| crystal | space group | system | theory | result |
|---|---|---|---|---|
| VCuAl | No. 107 | - | DFT-LDA | average DOS within approximately ±0.4 eV of the Fermi level 0.564 states/eV per atom |
| In4Ga3As2Sb5 | No. 1 | neutral indium-on-arsenic antisite (next to 4 Ga and 2 In), 28-atom supercell | HSE06 hybrid DFT | average DOS within approximately ±0.4 eV of the Fermi level 0.398 states/eV per atom |
| Hf2Ti4In2C | No. 139 | neutral titanium-on-hafnium antisite, 36-atom supercell | r2SCAN meta-GGA | average DOS within approximately ±0.4 eV of the Fermi level 0.938 states/eV per atom |
| L10 CoPt | No. 123 | substitutional iridium impurity at the platinum site, 6.25% Ir doping | DFT-LDA | average DOS within approximately ±0.4 eV of the Fermi level 1.310 states/eV per atom; spin polarisation near the Fermi level -41.27 %; total spin magnetic moment of the cell 33.93 Bohr magnetons; maximum site-projected spin moment 1.743 Bohr magnetons |